First-principles data

Within r2SCAN with HSE06's shift, amorphous 66.7SrO·33.3Ta2O5 (remark: a learned potential made the glass) is found to have a computed optical gap E_opt from Tauc extrapolation of 5.23 eV and a n(633 nm) of 1.897. Within r2SCAN with HSE06's shift, a-Si0.85Sr0.15O1.212N0.426 (remark: a learned potential made the glass) is found to have a computed optical gap E_opt from Tauc extrapolation of 5.49 eV and a n(633 nm) of 1.648. amorphous Si90Sr10 oxide was studied in r2SCAN with HSE06's shift (remark: a learned potential made the glass), where its computed optical gap E_opt from Tauc extrapolation equals 7.08 eV and its n(633 nm) equals 1.496. Within r2SCAN with HSE06's shift, amorphous 65.6ZrO2·30.2SiO2·4.2Y2O3 (remark: a learned potential made the glass) is found to have a computed optical gap E_opt from Tauc extrapolation of 5.35 eV and a n(633 nm) of 1.968.